First-principles data

Crystal	Symmetry	System	Theory	Result
Cd4Te5Zn	R3m, no. 160	Si-on-Te substitution (Si_Te)	the study of a defect (r2SCAN+rVV10, against HSE06's band edges, with one trapped carrier's self-interaction removed)	defect formation energy for a midgap Fermi level, minimized over the allowed atomic chemical potentials 2.26 eV
AsBe2P3Sn2	C2, no. 5	interstitial Te (Te_i)	the study of a defect (r2SCAN, against HSE06's band edges)	defect formation energy for a midgap Fermi level, minimized over the allowed atomic chemical potentials 4.82 eV; energy to form the interstitial from its elemental reservoir at a mid-gap Fermi level 4.30 eV